{"formula": "SbVSe4", "sg": "P-6m2, #187", "case": "+3% (11-20) biaxial strain", "xc": "PBE+D3(BJ)", "theoretical band gap [eV]": 0.00}
{"formula": "Al2RhRu", "sg": "P2/m, #10", "case": "P2/m atomic arrangement", "xc": "DFT (r2SCAN)", "formation energy [eV/atom]": -1.00}